We ran PBEsol on Al8 Co1 Cr2 Fe1 in I4/mmm (remark: not the ground state) and found that its V/N is 13.2 Å³ per atom.

We ran SG4 on MgPt6Pd in Fm-3m (remark: without LO-TO splitting) and found that its highest-frequency Γ mode without LO–TO splitting is 291 cm^-1.